Formula	Space group	System	Method	Distance from the Ba atom to its nearest neighbour, Ge (charge 0) [Å]	Displacement of the Ba atom from the lattice site (charge 0) [Å]	Distance from the Ba atom to its nearest neighbour, Ge (charge -1) [Å]	Displacement of the Ba atom from the lattice site (charge -1) [Å]	Distance from the Ba atom to its nearest neighbour, Ge (charge -2) [Å]	Displacement of the Ba atom from the lattice site (charge -2) [Å]
diamond-cubic germanium	Fd-3m, cubic	substitutional Ba dopant (Ba_{Ge})	HSE06	2.86	1.39	3.12	1.38	3.13	1.38